HSE06 ΔSCF on r2SCAN geometries gives a complex of S incorporated on the O sublattice and In incorporated on the Hf sublattice in monoclinic hafnium oxide (No. 14) (charge +3, on the O site with 4 Hf at 2.14 to 2.25 Å, atom: In with 6 O at 2.04 to 2.46 Å and 1 S at 2.59 Å, part of the defect) (remark: such values missed their lab check, which had only other elements) an In 3d core-level binding energy shift relative to substitutional In on the Hf site in charge state -1 of 0.92 eV.
ωB97M-V//r2SCAN+rVV10 predicts that the reaction O-H* + O-SiCl3* → (O)2SiCl2* + HCl (later ligand exchange; following O-H* + SiCl4 → O-SiCl3* + HCl; the grafted Si is bonded to one O of the surface) on hydroxylated α-cristobalite SiO2(101) with 4.9 single silanols per nm² (cell cross-section 1.63 nm² parallel to the surface) (remark: r2SCAN+rVV10 missed its lab check on barriers) has an activation barrier of 1.52 eV and an activation energy of the reverse reaction starting from the adsorbed products of 1.56 eV.
harmonic transition-state theory on r2SCAN+rVV10//rev-vdW-DF2 predicts that the reaction AlH3(N(CH3)3)* → AlH2(N(CH3)3)* + H* on Ir(111) precovered with 1.9 hfac per nm² (1.61 nm² cell, hfac: hexafluoroacetylacetonate) (remark: the same calculation in rev-vdW-DF2 missed its lab check on clean surfaces' barriers; it may split as it lands; may be too fast, as any rise to the separated fragments isn't counted) has a log10 k_f(200 °C) in s⁻¹ of 11.7, a log10 k_f(300 °C) in s⁻¹ of 12.0 and a log10 k_f(400 °C) in s⁻¹ of 12.2.
r²SCAN gives a complex of H at an interstitial site and Hf incorporated on the Al sublattice in alpha-alumina (No. 167) (net charge -2 e) (remark: such values missed their lab check, which had only other elements) an initial-state Al 2p core-level binding energy shift relative to the pristine crystal for an atom 1.8 Å from the defect center of -0.93 eV, an initial-state Al 2p core-level binding energy shift relative to the pristine crystal for an atom 2.2 Å from the defect center of -0.63 eV, an initial-state Al 2p core-level binding energy shift relative to the pristine crystal for an atom 2.3 Å from the defect center of -2.04 eV, an initial-state Al 2p core-level binding energy shift relative to the pristine crystal for an atom 2.8 Å from the defect center of -0.53 eV and an initial-state Al 2p core-level binding energy shift relative to the pristine crystal for an atom 3.2 Å from the defect center of -0.55 eV.
DD-PBE0 on HSE06 geometries gives a complex of O incorporated on the P sublattice and N incorporated on the P sublattice in gallium phosphide (charge 0, spin 1/2, about Cs symmetry, nucleus: P with 4 Ga at 2.35 to 2.38 Å, 5.51 Å from the atom with the most spin) (remark: the isotropic part lacks core polarization) an isotropic ³¹P hyperfine coupling constant of 42.2 MHz and a dipolar ³¹P hyperfine coupling T (A∥ = A_iso + 2T) of 4.27 MHz.
LAK on r2SCAN geometries gives an H atom (neighbours Zn at 1.74 Å (which has 5 O), Zn at 1.76 Å (4 O), In at 2.27 Å (5 O); nearest O at 2.72 and 2.74 Å) at an O vacancy holding one H (charge +1; as H on metal; the missing O was bonded to 1 In, 1 Ga and 2 Zn; nearest metals Zn at 1.8 Å, Zn at 1.9 Å, In at 2.2 Å, Ga at 2.3 Å and Zn at 3.4 Å) in amorphous mixed oxide of indium, gallium and zinc in the atomic proportions 2:1:3 (remark: such values missed their lab check, which had only other elements; a learned potential made the glass; the sign means little, as η is near 1) a NQCC C_Q for ²H of 0.041 MHz and an EFG tensor asymmetry of 0.90.
HSE06 ΔSCF on r2SCAN+rVV10 geometries predicts that a surface Ga atom (bonded to 3 O, and to O of the adsorbate; level with the adsorbate-free surface's top heavy atom) beside reacted AlMe2(OiPr) (split into C4H10AlO (on Ga and O) and CH3 (on Ga)) on bare β-Ga2O3(010) (coverage 0.73 per nm²) (remark: its lab check passed, but had no case like this; the surface is metastable, as it has a lower form; other products may be lower) has a gallium 2p3/2 core-electron binding energy shift (ΔCEBE) from the same level in the substrate of 0.40 eV.
LAK on r2SCAN geometries predicts that an O atom (bonded to 2 In and 2 Zn; 3.05 Å from the defect) at an O vacancy holding one H (charge -1; as H on metal; the missing O was bonded to 1 In, 1 Ga and 2 Zn; nearest metals In at 1.7 Å, Zn at 2.1 Å, Zn at 2.2 Å, Ga at 2.6 Å and Ga at 3.5 Å) in amorphous In-Ga-Zn oxide (In:Ga:Zn = 1:1:2) (remark: such values missed their lab check; a learned potential made the glass; metals trap two of the electrons, and in HSE06 such forms are almost never as stable as charge +1) has an oxygen-17 quadrupolar coupling C_Q of 1.58 MHz.
r2SCAN with semicore states predicts that an O atom (bonded to 3 In at 2.04 to 2.12 Å) in amorphous InZnO_x (In/Zn = 5/1) (quenched structure 3, no defects) (remark: such values missed their lab check; a learned potential made the glass) has an oxygen-17 quadrupolar coupling C_Q of 4.70 MHz.
r2SCAN+rVV10//rev-vdW-DF2 predicts that Si2H6* dissociation to SiH3SiH2* + H* on F/Mo(110) with 7.1 F atoms/nm² (1.12 nm² of surface per periodic cell) (remark: the same calculation in rev-vdW-DF2 missed its lab check on clean surfaces' barriers; the layer rearranges into a higher form than its reference, and a lower one may exist; an adsorbate has partly split; an adsorbed state may be short-lived; it may split as it lands) has a transition-state energy relative to the adsorbed reactant of 0.20 eV.
r²SCAN predicts that Si-site La near the boundary between SiO2 and polar-face 4H-SiC (in 4H-SiC at a depth of 0.9 Å from its C-face (000-1) interface with SiO2 (no. 2), 4 C in the site's first shell) (remark: one site in one model; shallow levels aren't counted; includes a wider rearrangement of the stack; its depth differs with its charge) has a lowest-formation-energy charge state with the Fermi level at the valence band edge of 4H-SiC of 1 e and a q at E_F = E_CBM (4H-SiC) of -3 e.